Within PBEsol on HSE06 geometries, a platinum substitutional in alpha-germanium (at the measured lattice, charge -1, spin 1/2, about Cs symmetry, nucleus: Ge with 4 Ge at 2.44 to 2.46 Å, 3.87 Å from the atom with the most spin, mean of 2 alike) (remark: not a gapped ground state in this method; sensitive to the k-mesh; rough, as it's sensitive to the k-mesh; the isotropic part lacks core polarization) is found to have an a_iso(⁷³Ge) of -10.0 MHz and a uniaxial part (A∥ − A_iso)/2 of the Ge-73 hyperfine tensor of -0.49 MHz.
Within HSE06, an aluminum–gallium defect pair (Al_{Ge}–Ga_{Ge}) in tetragonal germanium oxide (charge -1, spin 1/2, about Cs symmetry, nucleus: Ge with 6 O at 1.83 to 1.95 Å, 1.95 Å from the atom with the most spin) (remark: the isotropic part lacks core polarization) is found to have an a_iso(⁷³Ge) of 8.49 MHz and a uniaxial part (A∥ − A_iso)/2 of the Ge-73 hyperfine tensor of 0.30 MHz.